| compound | case | functional | remark | formation energy at the electrode's Fermi level (against double hcp La and hcp Hf) [eV] |
|---|---|---|---|---|
| La-for-Hf substitution in a monoclinic HfO2(001) stack with TiN(111) electrodes on both sides | interface #2, 7.7 Å from the electrode's outermost atomic layer, in the monoclinic phase of HfO2, CN = 7 (O), 6.3×10¹³/cm² | LAK | one site in one model; not checked against measurements | 0.84 |